| Formula | System | Method | Remark | Peak electron-impact total ionization cross section (TICS) [Å²] | Electron energy at the peak of the ionisation cross section [eV] |
|---|---|---|---|---|---|
| gaseous CHFI2 | name: fluorodiiodomethane | binary-encounter-Bethe (BEB) theory on Hartree-Fock orbitals with an ωB97M-V threshold | not checked against measurements | 12.7 | 63 |
| gaseous TiCl(NH2)2 | name: diamidochlorotitanium | binary-encounter-Bethe (BEB) theory on Hartree-Fock orbitals with an ωB97M-V threshold | not checked against measurements; Hartree-Fock's electronic state may differ from DFT's | 11.9 | 74 |